| crystal | system | functional | remark | result |
|---|---|---|---|---|
| cleavage of iodine from surface-bound SiFI3, with SiFI2 and I both staying adsorbed, on NbSi2(10-12) terminated by silicon | - | RPBE//rev-vdW-DF2 | not checked against measurements | ΔE of reaction with adsorbates at infinite separation -1.38 eV |
| TaN(10-11) surface reaction CH2CH* → C2H2* + H* (ε phase, N-terminated slab) | - | RPBE//rev-vdW-DF2 | not checked against measurements | ΔE of reaction with adsorbates at infinite separation -0.94 eV |
| amorphous SiO2 with 4.1 OH per nm² | reaction O-[C4H12NSi]* + Ta(NMe2)5 → O-Ta(NMe2)4* + [C4H12NSi]NMe2 (Ta(NMe2)5 = pentakis(dimethylamido)tantalum) at a full inhibitor layer of bis(dimethylamino)dimethylsilane (bound by SiMe2(NMe2)2 + H* → SiC4H12N* + C2H7N; 2.1 per nm²), less one molecule per cell,, 1.45 nm² cell | HSE06-D3(BJ)//r2SCAN+rVV10 | not checked against measurements; one patch of a glass that a learned potential made; the reference layer relaxed to a lower form; the slab has a lower form | reaction energy from the separated reactants to the adsorbed products 0.24 eV; overall reaction energy, separated reactants to separated products -0.11 eV |
| Si(111), with one Cl on each top Si atom | etch step (*Si)2SiCl2 + Cl(g) → (*Si)SiCl3 + *Si• (Cl• breaking the Si-Si back bond; once the site has reacted with 1 Cl2), 1.15 nm² cell | r2SCAN+rVV10 | not checked against measurements; an adsorbed atom starts beneath the surface; includes the strain of a crowded layer; its electronic state is in doubt; other bonds change too; without the halogen atom's spin-orbit coupling | ΔE from the separated reactants to the product -2.64 eV |